Task: estimate the rev-vdW-DF2 result for O in place of one Mo atom 4.6 Å below the Mo/Si-terminated tetragonal MoSi2(110) surface (O relaxes off the site) (remark: this method missed its lab check on pure metals).
Answer: substitution energy ΔE_sub (O reservoir: H2O gas minus H2, Mo reservoir: solid Mo) 3.71 eV

Task: estimate the RPBE on rescaled rev-vdW-DF2 geometries result for a stepped Ru(10-15) slab with one O-for-Ru substitution in its topmost atomic plane (O relaxes off the site) (remark: the same calculation in rev-vdW-DF2 missed its lab check on pure metals).
Answer: substitution energy ΔE_sub (O reservoir: H2O gas minus H2, Ru reservoir: solid Ru) 0.41 eV and segregation energy ΔE_seg referenced to a like site 3.9 Å beneath the surface (negative values favour this site) -3.52 eV

Task: estimate the RPBE on rescaled rev-vdW-DF2 geometries result for one zinc atom incorporated on the rhodium sublattice of RhAl at 2.3 Å below the Al/Rh-terminated (110) face (remark: the same calculation in rev-vdW-DF2 missed its lab check on pure metals).
Answer: energy to replace one rhodium atom with zinc using the elemental solids as reservoirs 1.99 eV and segregation energy ΔE_seg referenced to a like site 4.3 Å beneath the surface (negative values favour this site) -0.56 eV

Q: What does r²SCAN+rVV10 on rescaled rev-vdW-DF2 geometries give for Rh substituting for one Cu atom at a depth of 1.0 Å in Al-terminated θ-CuAl2(001) (remark: the same calculation in rev-vdW-DF2 missed its lab check on pure metals)?
A: The energy to replace one copper atom with rhodium using the elemental solids as reservoirs is -1.95 eV and the segregation energy ΔE_seg referenced to a like site 3.5 Å beneath the surface (negative values favour this site) is -0.18 eV.

Q: What does r²SCAN+rVV10 on rescaled rev-vdW-DF2 geometries give for Ru in place of one N atom in the top plane of the TiN(100) surface (Ru relaxes off the site) (remark: the same calculation in rev-vdW-DF2 missed its lab check on pure metals)?
A: The substitution energy (Ru taken from solid Ru, N returned to gaseous NH3 minus 3/2 H2) is 3.51 eV and the segregation energy ΔE_seg referenced to a like site 4.3 Å beneath the surface (negative values favour this site) is -4.22 eV.

Q: What does BEEF-vdW on rescaled rev-vdW-DF2 geometries give for Al_Si in TiSi2(111) (C54 phase, Si termination, depth 3.1 Å) (axes a < b < c) (remark: the same calculation in rev-vdW-DF2 missed its lab check on pure metals; the clean surface is partly reconstructed)?
A: The energy to replace one silicon atom with aluminum using the elemental solids as reservoirs is 0.20 eV and the segregation energy ΔE_seg referenced to a like site 4.4 Å beneath the surface (negative values favour this site) is -0.10 eV.

Task: estimate the rev-vdW-DF2 result for a single Zr-for-Ru substitution 4.3 Å under the terminating Al plane of RuAl(100) (remark: this method missed its lab check on pure metals).
Answer: energy to replace one ruthenium atom with zirconium using the elemental solids as reservoirs 0.20 eV

Q: What does RPBE on r²SCAN geometries give for Sn_W in a-W2N (mean over sites) (remark: not checked against measurements; a learned potential made the glass)?
A: The substitutional defect formation energy (bulk Sn and bulk W reservoirs) is 0.97 eV.

Q: What does rev-vdW-DF2 give for a single indium solute atom on a substitutional site 1.8 Å below the (100) surface of rhodium (remark: this method missed its lab check on pure metals)?
A: The substitutional incorporation energy (In source: gaseous InH3 minus 3/2 H2, Rh sink: crystalline Rh) is -2.27 eV and the segregation energy ΔE_seg referenced to a like site 3.7 Å beneath the surface (negative values favour this site) is -0.03 eV.

Task: estimate the BEEF-vdW on rescaled rev-vdW-DF2 geometries result for one Br dopant at a first-layer Pd lattice site of the Pd(111) slab (Br relaxes off the site) (remark: the same calculation in rev-vdW-DF2 missed its lab check on pure metals).
Answer: incorporation energy of Br in place of Pd (Br supplied by gaseous HBr minus ½ H2, displaced atom going to crystalline Pd) -0.50 eV and segregation energy ΔE_seg referenced to a like site 4.5 Å beneath the surface (negative values favour this site) -1.96 eV

Task: estimate the BEEF-vdW on rescaled rev-vdW-DF2 geometries result for substitutional Ge at a lattice site 4.6 Å below the stepped Ir(211) surface (remark: the same calculation in rev-vdW-DF2 missed its lab check on pure metals).
Answer: energy to replace one iridium atom with germanium using the elemental solids as reservoirs 0.56 eV

Task: estimate the rev-vdW-DF2 result for substitutional I at the Al site 2.5 Å below the Al/Sc-terminated Al3Sc(111) surface (remark: this method missed its lab check on pure metals; metastable, as the impurity lies over 1 eV lower away from the site).
Answer: incorporation energy of I in place of Al (I supplied by gaseous HI minus ½ H2, displaced atom going to crystalline Al) 1.43 eV and segregation energy ΔE_seg referenced to a like site 4.9 Å beneath the surface (negative values favour this site) -0.44 eV

Task: estimate the RPBE on rescaled rev-vdW-DF2 geometries result for one nitrogen atom incorporated in gamma-phase TiAl at the aluminum lattice site 5.5 Å below the (110) surface terminated by aluminum (indices of the four-atom cell, N relaxes off the site) (remark: the same calculation in rev-vdW-DF2 missed its lab check on pure metals).
Answer: substitutional incorporation energy (N source: gaseous NH3 minus 3/2 H2, Al sink: crystalline Al) 1.19 eV

Q: What does r²SCAN+rVV10 on rescaled rev-vdW-DF2 geometries give for a single Cu-for-Ni substitution (site depth 3.8 Å) in Ni-terminated δ-Ni2Si(100) (axes b < a < c) (remark: the same calculation in rev-vdW-DF2 missed its lab check on pure metals; the clean slab may be magnetic)?
A: The E_f(Cu_Ni) vs. solid Cu and FM bulk Ni is 0.82 eV.

Q: What does BEEF-vdW on rescaled rev-vdW-DF2 geometries give for one Al dopant at a first-layer Pt lattice site of the Pt(111) slab (remark: the same calculation in rev-vdW-DF2 missed its lab check on pure metals)?
A: The energy to replace one platinum atom with aluminum using the elemental solids as reservoirs is -2.39 eV and the segregation energy ΔE_seg referenced to a like site 4.6 Å beneath the surface (negative values favour this site) is 0.41 eV.

Task: estimate the BEEF-vdW on rescaled rev-vdW-DF2 geometries result for substitutional As (Ru site, 4.2 Å deep) in Ru/Si-terminated RuSi(110) (CsCl prototype) (remark: the same calculation in rev-vdW-DF2 missed its lab check on pure metals).
Answer: substitutional incorporation energy (As source: gaseous AsH3 minus 3/2 H2, Ru sink: crystalline Ru) 3.70 eV